Ge₂MoSi₂Ti₃ (No. 25) by PET-OMAD-S (machine-learned potential) => arithmetic mean of the Voigt and Reuss shear moduli 63.41 GPa, E_VRH 165.8 GPa, Hill-averaged Poisson ratio 0.307, longitudinal sound velocity vl (polycrystalline) 6.102 km s⁻¹, transverse sound velocity vt of the polycrystalline aggregate 3.218 km s⁻¹, ΘD (elastic) 434.8 K
AgNbO₆Sr₂ (No. 225) by MACE-MPA-0 (machine-learned potential) => arithmetic mean of the Voigt and Reuss shear moduli 22.48 GPa, E_VRH 63.66 GPa, C11 135.0 GPa, C12 121.8 GPa, C44 47.68 GPa, Hill-averaged Poisson ratio 0.416
Al₂As₅GaIn₂ (No. 160) by PET-MAD-S 1.6 (machine-learned potential) => arithmetic mean of the Voigt and Reuss shear moduli 32.85 GPa, E_VRH 83.66 GPa, C11 109.9 GPa, C12 39.55 GPa, C13 32.93 GPa, C33 123.5 GPa
Sn2S3Se (P3m1) by PBE+D3(BJ) => arithmetic mean of the Voigt and Reuss shear moduli 22.66 GPa, E_VRH 56.21 GPa, C11 120.9 GPa, C12 32.20 GPa, C13 15.03 GPa
BiCaCdF (No. 129) by PET-MAD-S 1.6 (machine-learned potential) => arithmetic mean of the Voigt and Reuss shear moduli 20.26 GPa, E_VRH 53.14 GPa, C11 97.29 GPa, C12 23.64 GPa, C13 34.10 GPa, C33 54.90 GPa
AlGaLaO₆Y (No. 146) by SevenNet-0+D3(BJ) (machine-learned potential) => arithmetic mean of the Voigt and Reuss shear moduli 66.70 GPa, E_VRH 176.2 GPa, C11 303.8 GPa, C12 140.0 GPa, C13 87.51 GPa, C33 254.2 GPa
MnFe2Pd2Ni7 (P4mm) by PET-OMat-S (machine-learned potential) => arithmetic mean of the Voigt and Reuss shear moduli 85.45 GPa, E_VRH 218.5 GPa, C11 236.9 GPa, C12 125.0 GPa, C13 132.0 GPa, C33 228.1 GPa
Mg2SSe (P-4m2) by PET-OMAD-S+D3(BJ) (machine-learned potential) => arithmetic mean of the Voigt and Reuss shear moduli 13.15 GPa, E_VRH 36.53 GPa, C11 78.55 GPa, C12 36.62 GPa, C13 49.90 GPa, C33 62.10 GPa
Cd₂S₃Zn (No. 156) by MACE-MPA-0 (machine-learned potential) => arithmetic mean of the Voigt and Reuss shear moduli 18.07 GPa, E_VRH 48.78 GPa, C11 82.94 GPa, C12 39.51 GPa, C13 35.78 GPa, C33 101.0 GPa
ordered SnS₀.₅Se₀.₅ (No. 166) by PET-MAD-S 1.6 (machine-learned potential) => arithmetic mean of the Voigt and Reuss shear moduli 26.82 GPa, E_VRH 68.73 GPa, C11 86.97 GPa, C12 29.90 GPa, C13 40.93 GPa, C33 73.59 GPa
MgCd2ZnO4 (P3m1) by SevenNet-l3i5 (machine-learned potential) => arithmetic mean of the Voigt and Reuss shear moduli 28.43 GPa, E_VRH 78.23 GPa, C11 137.0 GPa, C12 81.37 GPa, C13 84.30 GPa, C33 179.3 GPa
MoN₂Ta (No. 25) by PET-MAD-S 1.6 (machine-learned potential) => arithmetic mean of the Voigt and Reuss shear moduli 139.0 GPa, E_VRH 350.9 GPa, Hill-averaged Poisson ratio 0.262, longitudinal sound velocity vl (polycrystalline) 5.960 km s⁻¹, transverse sound velocity vt of the polycrystalline aggregate 3.385 km s⁻¹, ΘD (elastic) 512.8 K
ordered InAs₀.₂₅P₀.₇₅ (No. 215) by PBE => arithmetic mean of the Voigt and Reuss shear moduli 29.70 GPa, E_VRH 75.89 GPa, C11 83.20 GPa, C12 43.66 GPa, C44 39.02 GPa
C₄Ge₂Si₅Sn (No. 146) by MACE-MPA-0 (machine-learned potential) => arithmetic mean of the Voigt and Reuss shear moduli 49.53 GPa, E_VRH 131.3 GPa, C11 196.1 GPa, C12 91.70 GPa, C13 88.02 GPa, C33 202.3 GPa
As₂BeGe (No. 160) by PET-MAD-S 1.6 (machine-learned potential) => arithmetic mean of the Voigt and Reuss shear moduli 49.02 GPa, E_VRH 118.4 GPa, C11 143.0 GPa, C12 37.02 GPa, C13 26.44 GPa, C33 141.4 GPa
AlFeO₆Sc₂ (No. 146) by PET-OMat-S (machine-learned potential) => arithmetic mean of the Voigt and Reuss shear moduli 86.98 GPa, E_VRH 224.4 GPa, C11 325.9 GPa, C12 155.2 GPa, C13 101.2 GPa, C33 259.3 GPa